Simulation summary

We ran CCSD(T)//PBE0-D3(BJ) on the gas-phase reaction Al(CH3CH(CH2)CH3)Br2 → Al(CH3)Br2 + CH3CHCH2 (remark: the same calculation in ωB97M-V missed its lab check on main-group barriers) and found that its single-step activation enthalpy at 298 K is 153.5 kJ/mol.
When the gas-phase reaction BCl2(O2CH) → BHCl2 + CO2 is calculated with CCSD(T)//PBE0-D3(BJ) (remark: not checked against measurements), the single-step enthalpy barrier at 298 K is 171.2 kJ/mol.
When the gas-phase reaction SeF2 + H2O → SeF(OH) + HF is calculated with r²SCAN-D4//PBE0-D3(BJ) (remark: not checked against measurements; the barrier from the reactants' complex may be much higher), the Δ‡H (one step, 298 K, from separated reactants) is 82.1 kJ/mol.
When the gas-phase reaction Hf(CH3CH(CH3)O)4 + SiH3OH → Hf(CH3CH(CH3)O)3(OSiH3) + CH3CH(CH3)OH (second reactant: a molecular model of a lone silanol, in its smallest model; surface modeled: silica) is calculated with ωB97M-V//ωB97X-D3(BJ) (remark: not checked against measurements; the saddle lies below the separated products), the ΔH‡ (298 K, singlet path, vs. separated reactants) is -44.1 kJ/mol.
When the gas-phase reaction FeCp2 + HF → FeCpF + CpH is calculated with ωB97M(2)//PBE0-D3(BJ) (remark: not checked against measurements; far from the other functionals; the products need a change of spin; the barrier from the reactants' complex may be much higher), the Δ‡H (one step, 298 K, from separated reactants) is 291.7 kJ/mol.
We ran ωB97M-V//PBE0-D3(BJ) on the gas-phase reaction GeH3(NEtMe) → GeH3(NHMe) + C2H4 (remark: not checked against measurements) and found that its single-step enthalpy barrier at 298 K is 268.2 kJ/mol, its Gibbs free energy of activation at 298 K and 1 bar (one step) is 269 kJ/mol, its Gibbs free energy of activation at 500 K and 1 bar (one step) is 270 kJ/mol and its Gibbs free energy of activation at 700 K and 1 bar (one step) is 270 kJ/mol.
When the gas-phase reaction MoO2(NMe2)2 → MoO2H(NMe2) + MeN=CH2 is calculated with ωB97M-V//PBE0-D3(BJ) (remark: not checked against measurements), the single-step enthalpy barrier at 298 K is 199.5 kJ/mol, the Gibbs free energy of activation at 298 K and 1 bar (one step) is 201 kJ/mol, the Gibbs free energy of activation at 500 K and 1 bar (one step) is 202 kJ/mol and the Gibbs free energy of activation at 700 K and 1 bar (one step) is 203 kJ/mol.
When the gas-phase reaction Te(iPr)2 + NH3 → Te(iPr)(NH2) + C3H8 is calculated with PBE0-D3(BJ) (remark: not checked against measurements; the barrier from the reactants' complex may be much higher), the Δ‡H (one step, 298 K, from separated reactants) is 228.7 kJ/mol and the activation entropy at 298 K and 1 bar for a single step, relative to separated reactants is -142 J/(mol K).
When the gas-phase reaction H2O + SiH(OSiH3)3 → H2 + Si(OH)(OSiH3)3 (second reactant: a molecular model of a hydride; surface modeled: silica) is calculated with CCSD(T)//ωB97X-D3(BJ) (remark: not checked against measurements), the ΔH‡ (298 K, singlet path, vs. separated reactants) is 143.5 kJ/mol.
When the gas-phase protolysis CoCp(CO)2 + CH3OH → Co(CH3O)(CO)2 + CpH is calculated with PBE0-D3(BJ)//ωB97X-D3(BJ) (remark: the same calculation in ωB97M-V missed its lab check on activation energies), the ΔH‡ (298 K, singlet path, vs. separated reactants) is 142.1 kJ/mol.
When the gas-phase reaction Al(C2H5)2(MeCp) → AlH(C2H5)(MeCp) + C2H4 is calculated with PBE0-D3(BJ) (remark: the same calculation in ωB97M-V missed its lab check on main-group barriers), the single-step activation enthalpy at 298 K is 153.9 kJ/mol and the activation entropy ΔS‡ at 298 K, 1 bar, one step is -9 J/(mol K).
When the gas-phase reaction Al(CH3)3 + SiH(OSiH3)3 → Al(Si(OSiH3)3)(CH3)2 + CH4 (second reactant: a molecular model of a hydride; surface modeled: silica) is calculated with PW6B95-D3(BJ)//ωB97X-D3(BJ) (remark: not checked against measurements), the ΔH‡ (298 K, singlet path, vs. separated reactants) is 133.7 kJ/mol.
We ran r²SCAN-D4//PBE0-D3(BJ) on the gas-phase reaction Zn(NEtMe)2 → ZnH(NEtMe) + MeN=CHMe (remark: not checked against measurements) and found that its single-step enthalpy barrier at 298 K is 156.1 kJ/mol.
When the gas-phase reaction Zr(nPr)Cl3 → ZrHCl3 + propene is calculated with PBE0-D3(BJ) (remark: not checked against measurements; the saddle lies below the separated products), the single-step enthalpy barrier at 298 K is 109.0 kJ/mol and the ΔS^‡ for one step at 298 K, 1 bar is -12 J/(mol K).
When the reaction MoO$_{2}$F$_{2}$(g) + Si$_{2}$H$_{6}$(g) → MoO$_{2}$(SiH$_{3}$)F(g) + SiH$_{3}$F(g) is calculated with r²SCAN-D4//ωB97X-D3(BJ) (remark: not checked against measurements), the ΔH‡ (298 K, singlet path, vs. separated reactants) is 118.6 kJ/mol.
We ran PBE0-D3(BJ)//ωB97X-D3(BJ) on the reaction ZrF$_{4}$(g) + SiH$_{4}$(g) → Zr(SiH$_{3}$)F$_{3}$(g) + HF(g) (remark: not checked against measurements; the saddle lies below the separated products) and found that its ΔH‡ (298 K, singlet path, vs. separated reactants) is 183.8 kJ/mol.
We ran r²SCAN-D4//PBE0-D3(BJ) on the gas-phase reaction SnMe3(OtBu) → SnMe3(OH) + Me2C=CH2 (remark: not checked against measurements) and found that its single-step enthalpy barrier at 298 K is 227.2 kJ/mol.
We ran PW6B95-D3(BJ)//ωB97X-D3(BJ) on the gas-phase conversion of MoF$_{5}$ to MoClF$_{4}$ via protonolysis by HCl with release of HF (remark: the same calculation in ωB97M-V missed its lab check on activation energies) and found that its enthalpic barrier at 298 K from infinitely separated reactants along the doublet reaction path is 2.9 kJ/mol.
We ran ωB97M(2)//PBE0-D3(BJ) on the gas-phase reaction GeCl4 + NH3 → GeCl3(NH2) + HCl (remark: not checked against measurements; the barrier from the reactants' complex may be much higher) and found that its Δ‡H (one step, 298 K, from separated reactants) is 70.9 kJ/mol.
We ran ωB97M(2)//PBE0-D3(BJ) on the gas-phase reaction SiPh(OMe)3 + H2O → SiPh(OH)(OMe)2 + MeOH (remark: not checked against measurements; the barrier from the reactants' complex may be much higher) and found that its Δ‡H (one step, 298 K, from separated reactants) is 95.1 kJ/mol.
When the gas-phase reaction MoO2Br2 + SiH3NHSiH3 → MoO(N(SiH3)2)(OH)Br2 (second reactant: a molecular model of an imide bridge; surface modeled: silicon nitride) is calculated with ωB97M-V//ωB97X-D3(BJ) (remark: not checked against measurements), the ΔH‡ (298 K, singlet path, vs. separated reactants) is 102.0 kJ/mol.
When the gas-phase abstraction Rh(C2H4)2(acac) + H → Rh(CH3C(O)CHC(CH2)O)(C2H4)2 + H2 (acac: acetylacetonate) is calculated with r²SCAN-D4//ωB97X-D3(BJ) (remark: the same calculation in ωB97M-V missed its lab check on activation energies), the enthalpic barrier at 298 K from infinitely separated reactants along the doublet reaction path is -3.0 kJ/mol.
We ran PW6B95-D3(BJ)//ωB97X-D3(BJ) on the gas-phase conversion of WOCl$_{4}$ to WO(OOH)Cl$_{3}$ via protonolysis by H$_{2}$O$_{2}$ with release of HCl (remark: the same calculation in ωB97M-V missed its lab check on activation energies) and found that its ΔH‡ (298 K, singlet path, vs. separated reactants) is 22.4 kJ/mol.
We ran ωB97M-V//ωB97X-D3(BJ) on the gas-phase silylation Cu(P(CH3)3)Cp + SiH4 → Cu(P(CH3)3)(SiH3) + CpH (remark: not checked against measurements) and found that its ΔH‡ (298 K, singlet path, vs. separated reactants) is 125.0 kJ/mol.